{"compound": "the first transition state in the aqueous cleavage of the Si-N bond of SiF3-NHSi(CH3)3 (a cluster model of SiCN) by HF2⁻", "system": "3 further explicit waters, etchant at 1 mol/L, associative path; at this point: Si-F forms and H transfer", "method": "ωB97M-V/SMD//B3LYP-D4", "WBI of the Si–N bond to the leaving group": 0.85, "intrinsic atomic orbital (IAO) charge on the Si center [e]": 2.02, "intrinsic atomic orbital (IAO) charge of the departing nitrogen [e]": -1.18, "forming-bond Si–F Wiberg index": 0.17}
{"compound": "first saddle point along the path for aqueous-phase Si–N cleavage by HF2⁻ in a Si(OH)3–NHSiH3 cluster representing silicon nitride", "system": "1 further explicit water, etchant at 1 mol/L, associative path; at this point: Si-F forms", "method": "ωB97M-V/SMD//B3LYP-D4", "WBI of the Si–N bond to the leaving group": 0.76, "intrinsic atomic orbital (IAO) charge on the Si center [e]": 1.87, "intrinsic atomic orbital (IAO) charge of the departing nitrogen [e]": -1.20, "forming-bond Si–F Wiberg index": 0.21}
{"compound": "the second intermediate in the aqueous cleavage of the Si-N bond of Si(NHSiH3)F2-NHSiH3 (a cluster model of silicon nitride) by water (helped by NH3)", "system": "3 further explicit waters, etchant at 1 mol/L, associative path; at this point: adduct", "method": "ωB97M-V/SMD//B3LYP-D4", "WBI of the Si–N bond to the leaving group": 0.42, "intrinsic atomic orbital (IAO) charge on the Si center [e]": 1.89, "intrinsic atomic orbital (IAO) charge of the departing nitrogen [e]": -0.95, "new-bond Si–O Wiberg index": 0.72}
{"compound": "transition state 4 for H3PO4-aided hydrolytic Si-N bond scission in SiF3-NHSi(OH)3, a cluster model of SiN_x, in water", "system": "3 further explicit waters, etchant at 1 mol/L, associative path; at this point: H transfer", "method": "ωB97M-V/SMD//B3LYP-D4", "WBI of the Si–N bond to the leaving group": 0.43, "intrinsic atomic orbital (IAO) charge on the Si center [e]": 1.93, "intrinsic atomic orbital (IAO) charge of the departing nitrogen [e]": -0.96}
{"compound": "first TS of aqueous OH⁻/N(CH3)4⁺-mediated Si-N bond cleavage in the silicon nitride model cluster Si(NH2)(OH)2-N(SiH3)2", "system": "3 further explicit waters, etchant at 1 mol/L, its parts already together, associative path; at this point: Si-O forms", "method": "ωB97M-V/SMD//B3LYP-D4", "WBI of the Si–N bond to the leaving group": 0.65, "intrinsic atomic orbital (IAO) charge on the Si center [e]": 1.78, "intrinsic atomic orbital (IAO) charge of the departing nitrogen [e]": -1.33, "forming-bond Si–O Wiberg index": 0.20}
{"compound": "first intermediate in the aqueous cleavage of the Si-N bond of Si(NH2)2(OH)-NH2 (a cluster model of silicon nitride) by OH⁻ with N(CH3)4⁺", "system": "3 further explicit waters, etchant at 1 mol/L, its parts already together, associative path; at this point: adduct", "method": "ωB97M-V/SMD//B3LYP-D4", "WBI of the Si–N bond to the leaving group": 0.72, "intrinsic atomic orbital (IAO) charge on the Si center [e]": 1.73, "intrinsic atomic orbital (IAO) charge of the departing nitrogen [e]": -1.01}
{"compound": "first intermediate (IM1) in the aqueous reaction of the HF2⁻ ion with Si(NH2)3-NH2 (silicon nitride cluster model, Si-N cleavage)", "system": "no further explicit waters, etchant at 1 mol/L, associative path; at this point: adduct", "method": "ωB97M-V/SMD//B3LYP-D4", "WBI of the Si–N bond to the leaving group": 0.76, "intrinsic atomic orbital (IAO) charge on the Si center [e]": 1.76, "intrinsic atomic orbital (IAO) charge of the departing nitrogen [e]": -1.06, "new-bond Si–F Wiberg index": 0.46}
{"compound": "third saddle point on the path by which H3PO4 cleaves the Si–N bond of the silicon nitride model compound Si(NHSiH3)2(NH2)-NH2 in water", "system": "3 further explicit waters, etchant at 1 mol/L, associative path; at this point: Si-N breaks", "method": "ωB97M-V/SMD//B3LYP-D4", "WBI of the Si–N bond to the leaving group": 0.12, "intrinsic atomic orbital (IAO) charge on the Si center [e]": 1.80, "intrinsic atomic orbital (IAO) charge of the departing nitrogen [e]": -0.86}
{"compound": "fourth intermediate in the aqueous cleavage of the Si-N bond of Si(NH2)F2-NHSiH3 (a cluster model of silicon nitride) by HO2⁻ (keeping its O-O bond)", "system": "3 further explicit waters, etchant at 1 mol/L, associative path; at this point: adduct", "method": "ωB97M-V/SMD//B3LYP-D4", "WBI of the Si–N bond to the leaving group": 0.42, "intrinsic atomic orbital (IAO) charge on the Si center [e]": 1.86, "intrinsic atomic orbital (IAO) charge of the departing nitrogen [e]": -0.93}
{"compound": "the second intermediate in the aqueous cleavage of the Si-N bond of Si(CH3)(NH2)2-NHSiH3 (a cluster model of SiCN) by HF with HCl", "system": "3 further explicit waters, etchant at 1 mol/L, its parts already together, associative path; at this point: adduct", "method": "ωB97M-V/SMD//B3LYP-D4", "WBI of the Si–N bond to the leaving group": 0.70, "intrinsic atomic orbital (IAO) charge on the Si center [e]": 1.71, "intrinsic atomic orbital (IAO) charge of the departing nitrogen [e]": -1.14, "new-bond Si–F Wiberg index": 0.47}
{"compound": "the fifth transition state in the aqueous cleavage of the Si-N bond of Si(NH2)2(OH)-NHSiH3 (a cluster model of silicon nitride) by H3PO4", "system": "6 further explicit waters, etchant at 1 mol/L, associative path; at this point: 2 H transfers", "method": "ωB97M-V/SMD//B3LYP-D4", "WBI of the Si–N bond to the leaving group": 0.58, "intrinsic atomic orbital (IAO) charge on the Si center [e]": 1.74, "intrinsic atomic orbital (IAO) charge of the departing nitrogen [e]": -1.10}
{"compound": "second transition state (TS2) on the pathway in which H2F3⁻ attacks Si(CH2SiH3)(OH)2-NHSiH3 (a cluster representing SiCN) in water and breaks its Si–N bond", "system": "3 further explicit waters, etchant at 1 mol/L, associative path; at this point: Si-N breaks", "method": "ωB97M-V/SMD//B3LYP-D4", "WBI of the Si–N bond to the leaving group": 0.20, "intrinsic atomic orbital (IAO) charge on the Si center [e]": 1.84, "intrinsic atomic orbital (IAO) charge of the departing nitrogen [e]": -0.97}
{"compound": "second transition state in the aqueous cleavage of the Si-N bond of Si(OH)3-NHSi(OH)3 (a cluster model of silicon nitride) by two HF", "system": "3 further explicit waters, etchant at 1 mol/L, its parts already together, associative path; at this point: Si-N breaks", "method": "ωB97M-V/SMD//B3LYP-D4", "WBI of the Si–N bond to the leaving group": 0.24, "intrinsic atomic orbital (IAO) charge on the Si center [e]": 1.93, "intrinsic atomic orbital (IAO) charge of the departing nitrogen [e]": -1.00}